Computed values

With r2SCAN meta-GGA, we obtain for rhombohedral In2Zn15Ca2 (R-3m, No. 166) an EFG Vzz (Ca) of 0.21 ×10²¹ V/m², an EFG asymmetry parameter η at the Ca site of 0.00, an abs(CQ) for Ca of 0.211 MHz, a frequency of the uppermost Ca NQR line of 0.045 MHz, an EFG Vzz (In) of -7.56 ×10²¹ V/m² and an EFG asymmetry parameter η at the In site of 0.00.
Calculations on monoclinic Rb2Bi2Se3O9F2 (Cm, No. 8) with r2SCAN meta-GGA yield an EFG Vzz (F) of 6.86 ×10²¹ V/m² and an EFG asymmetry parameter η at the F site of 0.07.
With r2SCAN+rVV10, we obtain for monoclinic SnTiSe3 (P21/m, No. 11) an EFG Vzz (Ti) of -1.14 ×10²¹ V/m², an EFG asymmetry parameter η at the Ti site of 0.12, an abs(CQ) for Ti of 6.78 MHz, a frequency of the uppermost Ti NQR line of 1.45 MHz, an EFG Vzz (Sn) of 7.36 ×10²¹ V/m² and an EFG asymmetry parameter η at the Sn site of 0.88.
With r2SCAN meta-GGA, we obtain for orthorhombic Ga3Sr2Si (Fmmm, No. 69) an EFG Vzz (Si) of -0.41 ×10²¹ V/m² and an EFG asymmetry parameter η at the Si site of 0.34.
With r2SCAN+U, we obtain for trigonal CrFeNaF6 (P321, No. 150) an EFG Vzz (Na) of -0.37 ×10²¹ V/m², an EFG asymmetry parameter η at the Na site of 0.64, an abs(CQ) for Na of 0.939 MHz, a frequency of the uppermost Na NQR line of 0.501 MHz, an EFG Vzz (Fe) of 21.3 ×10²¹ V/m² and an EFG asymmetry parameter η at the Fe site of 0.18.
Calculations on hexagonal AuAgLa2Si2 (P-6m2, No. 187) with r2SCAN meta-GGA yield an EFG Vzz (La) of -2.04 ×10²¹ V/m², an EFG asymmetry parameter η at the La site of 0.00, an abs(CQ) for La of 10.2 MHz, a frequency of the uppermost La NQR line of 2.18 MHz, an EFG Vzz (Ag) of 21.7 ×10²¹ V/m² and an EFG asymmetry parameter η at the Ag site of 0.00.
Calculations on Yb5Co4Ge10 (P4/mbm) with r2SCAN meta-GGA yield an EFG Vzz (Co) of 1.98 ×10²¹ V/m², an EFG asymmetry parameter η at the Co site of 0.68, an abs(CQ) for Co of 20.1 MHz and a frequency of the uppermost Co NQR line of 4.10 MHz.
Calculations on orthorhombic Sn2Ag8Mg (Immm, No. 71) with r2SCAN meta-GGA yield an EFG Vzz (Mg) of 0.52 ×10²¹ V/m², an EFG asymmetry parameter η at the Mg site of 0.70, an abs(CQ) for Mg of 2.50 MHz, a frequency of the uppermost Mg NQR line of 0.695 MHz, an EFG Vzz (Sn) of -5.63 ×10²¹ V/m² and an EFG asymmetry parameter η at the Sn site of 0.31.
Calculations on β-LiUO2(AsO4) (P-1) with r2SCAN meta-GGA yield an EFG Vzz (Li) of -0.051 ×10²¹ V/m², an EFG asymmetry parameter η at the Li site of 0.98, an abs(CQ) for Li of 0.049 MHz, a frequency of the uppermost Li NQR line of 0.028 MHz, an EFG Vzz (As) of -1.50 ×10²¹ V/m² and an EFG asymmetry parameter η at the As site of 0.07.
With r2SCAN+rVV10, we obtain for tetragonal AgK5I4 (I4/mmm, No. 139) an EFG Vzz (Ag) of 0.34 ×10²¹ V/m² and an EFG asymmetry parameter η at the Ag site of 0.00.
With r2SCAN meta-GGA, we obtain for monoclinic SnIn3Zn (P21/c, No. 14) an EFG Vzz (Zn) of -2.52 ×10²¹ V/m², an EFG asymmetry parameter η at the Zn site of 0.09, an abs(CQ) for Zn of 7.42 MHz, a frequency of the uppermost Zn NQR line of 2.22 MHz, an EFG Vzz (Sn) of -6.60 ×10²¹ V/m² and an EFG asymmetry parameter η at the Sn site of 0.10.
With r2SCAN+rVV10, we obtain for monoclinic CdBr2·2H2O (C2/m, No. 12) an EFG Vzz (H) of 3.93 ×10²¹ V/m², an EFG asymmetry parameter η at the H site of 0.14, an abs(CQ) for H of 0.272 MHz, a frequency of the uppermost H NQR line of 0.213 MHz, an EFG Vzz (Br) of -11.8 ×10²¹ V/m² and an EFG asymmetry parameter η at the Br site of 0.52.
Calculations on orthorhombic CdYCsSe3 (Cmcm, No. 63) with r2SCAN+rVV10 yield an EFG Vzz (Cs) of 5.30 ×10²¹ V/m², an EFG asymmetry parameter η at the Cs site of 0.15, an abs(CQ) for Cs of 0.439 MHz, a frequency of the uppermost Cs NQR line of 0.094 MHz, an EFG Vzz (Y) of 3.99 ×10²¹ V/m² and an EFG asymmetry parameter η at the Y site of 0.37.
With r2SCAN meta-GGA, we obtain for monoclinic Ga2RuSc2 (C2/m, No. 12) an EFG Vzz (Ru) of -8.72 ×10²¹ V/m², an EFG asymmetry parameter η at the Ru site of 0.61, an abs(CQ) for Ru of 97.0 MHz and a frequency of the uppermost Ru NQR line of 27.4 MHz.
Calculations on Nb3CTe3 (P21/m) with r2SCAN meta-GGA yield an EFG Vzz (C) of -0.85 ×10²¹ V/m² and an EFG asymmetry parameter η at the C site of 0.30.
With r2SCAN+rVV10, we obtain for monoclinic USc2Rb3Se6 (C2/m, No. 12) an EFG Vzz (Sc) of 0.146 ×10²¹ V/m², an EFG asymmetry parameter η at the Sc site of 0.47, an abs(CQ) for Sc of 0.775 MHz and a frequency of the uppermost Sc NQR line of 0.162 MHz.
Calculations on triclinic C32H26N2 (P-1, No. 2) with r2SCAN+rVV10 yield an EFG Vzz (N) of -10.0 ×10²¹ V/m², an EFG asymmetry parameter η at the N site of 0.16, an abs(CQ) for N of 4.95 MHz and a frequency of the uppermost N NQR line of 3.92 MHz.
With r2SCAN meta-GGA, we obtain for rhombohedral AlNaCs2H6 (R-3m, No. 166) an EFG Vzz (Na) of -0.38 ×10²¹ V/m², an EFG asymmetry parameter η at the Na site of 0.00, an abs(CQ) for Na of 0.952 MHz and a frequency of the uppermost Na NQR line of 0.476 MHz.
Calculations on CaSnSiO5 (C2/c) with r2SCAN meta-GGA yield an EFG Vzz (Ca) of 6.34 ×10²¹ V/m², an EFG asymmetry parameter η at the Ca site of 0.78, an abs(CQ) for Ca of 6.25 MHz, a frequency of the uppermost Ca NQR line of 1.25 MHz, an EFG Vzz (Sn) of -18.3 ×10²¹ V/m² and an EFG asymmetry parameter η at the Sn site of 0.12.
Calculations on tetragonal Ga4Au3MgBa2 (P-4m2, No. 115) with r2SCAN meta-GGA yield an EFG Vzz (Ba) of 4.98 ×10²¹ V/m², an EFG asymmetry parameter η at the Ba site of 0.02, an abs(CQ) for Ba of 28.4 MHz, a frequency of the uppermost Ba NQR line of 14.2 MHz, an EFG Vzz (Mg) of -0.42 ×10²¹ V/m² and an EFG asymmetry parameter η at the Mg site of 0.00.
Calculations on tetragonal CuIr4Ti5 (P4/mmm, No. 123) with r2SCAN meta-GGA yield an EFG Vzz (Cu) of 1.51 ×10²¹ V/m², an EFG asymmetry parameter η at the Cu site of 0.00, an abs(CQ) for Cu of 8.02 MHz and a frequency of the uppermost Cu NQR line of 4.01 MHz.
With r2SCAN+rVV10, we obtain for berndtite (SnS2) (P-3m1, No. 164) an EFG Vzz (Sn) of 1.02 ×10²¹ V/m², an EFG asymmetry parameter η at the Sn site of 0.00, an EFG Vzz (S) of -4.88 ×10²¹ V/m², an EFG asymmetry parameter η at the S site of 0.00, an abs(CQ) for S of 8.19 MHz and a frequency of the uppermost S NQR line of 4.10 MHz.
Calculations on monoclinic AuSc4AsTe2 (P2/m, No. 10) with r2SCAN meta-GGA yield an EFG Vzz (As) of 0.91 ×10²¹ V/m², an EFG asymmetry parameter η at the As site of 0.90, an abs(CQ) for As of 6.87 MHz and a frequency of the uppermost As NQR line of 3.88 MHz.
With r2SCAN meta-GGA, we obtain for orthorhombic AlCsH4 an EFG Vzz (Cs) of -2.18 ×10²¹ V/m², an EFG asymmetry parameter η at the Cs site of 0.69, an abs(CQ) for Cs of 0.181 MHz, a frequency of the uppermost Cs NQR line of 0.037 MHz, an EFG Vzz (Al) of -0.51 ×10²¹ V/m² and an EFG asymmetry parameter η at the Al site of 0.31.